First-principles data

r2SCAN+rVV10 gives the etch step (*Ge)2(*GeH)Ge(OH) + H2O(g) + H2O(g) → (*Ge)(*GeH)Ge(OH)2 + *GeH + H2O(g) (H2O breaking the Ge-Ge back bond, with a second H2O as the proton's relay) on H/Ge(100)-(2×1) with H-Ge-Ge-H dimers (A_cell = 1.28 nm²) (remark: this method missed its lab check on barriers) an activation energy from the adsorbed state of 1.91 eV, an ETS (relative to separated reactants) of 0.87 eV and a backward barrier from the surface-bound products of 0.98 eV.
RPBE//rev-vdW-DF2 gives chlorine loss from adsorbed Ti(CH₃)Cl₃ (Ti(CH₃)Cl₃* → Ti(CH₃)Cl₂* + Cl*) on the Si-terminated C54-TiSi₂(111) slab carrying 3.7 preadsorbed N(CH₃)₂/nm² (slab cell with a surface area of 1.36 nm²) (remark: the barrier may be far too high, as the path may not begin at the reactant's lowest pose; the saddle has no imaginary mode on a rigid slab; the surface itself rearranges; the layer rearranges into a higher form than its reference, and a lower one may exist; it binds differently on the clean surface) a change in apparent activation energy relative to the clean surface, both measured from the gas phase of 2.38 eV.
TASK on r2SCAN geometries gives Zn₂SnO₄ (P₄₁₂₂) with 6.25% Ce substitution for Zn (1.5×10²¹ cm⁻³) (ordered neutral dopants, site CN = 4 (O neighbors), undoped-host lattice (r2SCAN), site sym. 2, w/o SOC) (remark: the same calculation in HSE06 missed its lab check) a Burstein–Moss shift ΔEBM (undoped host, rigid bands, same electron concentration) of 1.284 eV, a rigid-band electron optical effective mass of the undoped host at equal carrier density of 0.487 m₀ and a bare plasma energy for the same number of electrons in the rigid bands of the undoped host of 2.09 eV.
r²SCAN predicts that a Ga atom (bonded to 5 O; 2.48 Å from the defect) at interstitial H (charge -1; as a hydroxyl; nearest metals Zn at 2.4 Å, Ga at 2.5 Å, In at 2.6 Å, Zn at 2.7 Å and Zn at 2.7 Å) in amorphous indium gallium zinc oxide with an atomic ratio of In:Ga:Zn = 1:4:1 (remark: such values missed their lab check; a learned potential made the glass; it may ionize in a larger cell; metals trap two of the electrons, and in HSE06 such forms are almost never as stable as charge +1) has a ⁷¹Ga quadrupolar coupling constant C_Q of -25.2 MHz and a quadrupolar asymmetry parameter ηQ of 0.41.
HSE06 on r2SCAN geometries gives an O atom (bonded to 3 In at 2.11 to 2.13 Å) in indium zinc oxide (amorphous, 2 In per 1 Zn) (no defects, quench #8) (remark: such values missed their lab check; a learned potential made the glass) a ¹⁷O NMR quadrupolar coupling parameter C_Q of 3.32 MHz.
r2SCAN on HSE06 geometries gives bismuth on the hafnium site (Bi_{Hf}) in monoclinic hafnium oxide in P2₁/c (charge 0, spin 1/2, about C1 symmetry, nucleus: O with 2 Hf at 2.02 to 2.12 Å and 1 Bi at 2.12 Å, 2.12 Å from the atom with the most spin) (remark: this charge is never the stable one; in a test radical the isotropic part was over 25% off the all-electron value) an isotropic ¹⁷O hyperfine constant A_iso of -44.2 MHz and a ¹⁷O anisotropic HFCC A_aniso (A∥ = A_iso + 2A_aniso) of -18.7 MHz.
PBEsol gives the band of the rock of CH2 bonded to two C (the lower in wavenumber of 2 such; one mode per cell) at the reacting site after the step Ru(chd)(CO)3 → Ru(chd)(CO)2* + CO (chd = 1,3-cyclohexadiene) on low-cristobalite SiO₂(101) (single-silanol coverage: 4.9 nm⁻²) (1.6 nm² per periodic cell) (remark: not checked against measurements; the product may have lower forms) an IR intensity per cell from the dynamic dipole normal to the surface of 1.1 km/mol.
LAK on r2SCAN geometries gives an O atom (bonded to 1 In and 3 Zn; 3.04 Å from the defect) at an O vacancy holding one H (charge -1; as H on metal; the missing O was bonded to 2 In and 1 Zn; nearest metals Zn at 1.9 Å, In at 2.1 Å, In at 2.2 Å, Zn at 2.6 Å and Zn at 2.9 Å) in amorphous In-Zn oxide (In:Zn = 1:3) (remark: such values missed their lab check; a learned potential made the glass; it may ionize in a larger cell; metals trap two of the electrons, and in HSE06 such forms are almost never as stable as charge +1) a ¹⁷O NMR quadrupolar coupling parameter C_Q of -2.11 MHz.
r2SCAN on r2SCAN+rVV10 geometries predicts that an N atom (bonded to 2 C and Hf, and to In of the surface) of intact adsorbed HfCp(NMe2)3 on bare InP(110) (coverage 0.68 per nm²) has a ground-state Bader charge of N of -1.27 e, a final-state Bader charge of N, including the core-hole charge of -1.21 e and an increase in the adsorbate's Bader electron population with the core hole (an overestimate of the charge transfer) of 0.25.
r²SCAN predicts that a freestanding 1.91-nm-thick (001)-oriented thin film of orthorhombic RhSi (rhodium silicide) in Pnma (24 atomic planes, Si termination top and bottom, bulk-truncated d12(Si–Rh) = 0.93 Å, 300 K, I ∥ [010]) (remark: not checked against measurements) has a ballistic conductance per unit width G/W of 9.88 G₀/nm, a ballistic conductance normalised to cross-sectional area of 0.400 ×10¹⁵ S/m², a specific ballistic conductance (G/A) divided by its bulk value of 1.06 and a fraction of bulk conductivity at the same constant scattering time of 0.993.
r²SCAN predicts that an In atom (bonded to 4 O at 1.99 to 2.18 Å) in a-In₂O₃ (no defects, quench #5) (remark: such values missed their lab check, which had only other elements; a learned potential made the glass) has an indium-115 quadrupolar coupling C_Q of -277 MHz and a quadrupolar asymmetry parameter ηQ of 0.67.
r²SCAN predicts that heavily doped GaSb (F-43m) with 1.56% substitution of Sb by Te ([Te] = 2.7×10²⁰ cm⁻³) (periodic dopant array, charge state q = 0, cell fixed to the undoped r2SCAN+rVV10 lattice, no SOC) (remark: not checked against measurements) has a cell volume times rms matrix element of the dopant potential between conduction states separated by 0.89 Å⁻¹ and lying 0.18 eV from the band edge of 91 eV Å³.